First-principles data

α-GaN, As–As complex (As_{N}–As_{N}), minimum-energy configuration at every charge state by DD-r²SCAN (remark: not checked against measurements) -> relaxation volume ΔV_rel of the 0 charge state 34.0 Å³, biaxial strain coefficient of the formation energy, (001) plane, tensile strain positive, charge state q = 0 -642 meV/%, strain derivative of the defect formation energy for uniaxial stress along [100] (tensile strain positive), charge state 0, minimum over defect orientations -220 meV/%, strain derivative of the defect formation energy for uniaxial stress along [100] (tensile strain positive), charge state 0, maximum over defect orientations -209 meV/%
monoclinic (P21/c) ZrO2 with Nb on 12.5% of the cation sites and compensating vacancies on 3.12% of the cation sites, stress-free, one quasi-random Zr27Nb4O64 cell by r²SCAN+rVV10 (remark: not checked against measurements) -> energy referenced to the polar Pca21 structure -43.3 meV per formula unit
MgCl2(10-14), reaction Mg* + 2 Cl* + N2H4(g) → Mg vacancy + MgCl2(N2H4)(g) at a top Mg atom (originally bonded to 5 Cl), 1.56 nm² cell by r²SCAN+rVV10 (remark: not checked against measurements) -> overall reaction energy per atom removed 1.98 eV
gaseous Mo(NH2O)(OH)Cl2 by ωB97M-V//ωB97X-D3(BJ) -> GS spin multiplicity 3
bond cleavage in Mo(NH2)Cl3* yielding Mo(NH)Cl3* and H* on the Mo/N-terminated (001) facet of β-phase Mo2N by r²SCAN+rVV10//rev-vdW-DF2 (remark: this method puts whole depositions too far uphill; may include the slab's own magnetism; the program warned about an electronic state) -> energy change of the surface reaction, each species adsorbed on its own 0.32 eV
In2O3 in the amorphous state, O atom (bonded to 4 In; 3.90 Å from the defect) at an O vacancy holding one H (charge -1; as H on metal; the missing O was bonded to 3 In; nearest metals In at 1.4 Å, In at 1.9 Å, In at 2.3 Å, In at 3.1 Å and In at 3.8 Å) by r²SCAN (remark: such values missed their lab check; a learned potential made the glass; metals trap two of the electrons, and in HSE06 such forms are almost never as stable as charge +1) -> ¹⁷O quadrupolar coupling constant C_Q 2.66 MHz, asymmetry ηQ of the quadrupole coupling tensor 0.29
gas-phase abstraction Co(acac)2 + H → Co(CH3C(O)CHC(CH2)O)(acac) + H2, acac: acetylacetonate by r²SCAN-D4//ωB97X-D3(BJ) (remark: the same calculation in ωB97M-V missed its lab check on transition metals' reaction enthalpies) -> enthalpy change of the reaction at 298 K -61.7 kJ/mol
reaction SiH3Cl* → SiH3* + Cl* on Si-terminated C54-TiSi2(111) precovered with 10.3 Cl per nm², in-plane cell area 1.36 nm² by RPBE//rev-vdW-DF2 (remark: the surface itself rearranges; the layer rearranges into a lower form than its reference; the layer has a lower arrangement that the search missed; the barrier may be too high, as the path starts above the reactants' lowest state; counts from the reactant's rearranged layer; the top may be too high, as its layer is in a higher form than the reactant's; may include a further rebuilding of the surface; the reactant is unbound in this method, so this means little) -> ETS − EIS, with the adsorbed reactant as initial state 3.22 eV